First-principles data

## low-density amorphous structure of InGaZnO4 at 5.24 grams per cubic centimetre, O atom (bonded to 1 In and 2 Ga; 3.67 Å from the defect) at an O vacancy holding two H (charge 0; as two H on metals; the missing O was bonded to 2 In and 1 Ga; nearest metals Ga at 1.8 Å, In at 2.3 Å, In at 2.4 Å, Ga at 3.2 Å and Ga at 3.4 Å)
r²SCAN results
remark: such values missed their lab check; a learned potential made the glass
C_Q(¹⁷O): 5.09 MHz
electric field gradient asymmetry parameter: 0.24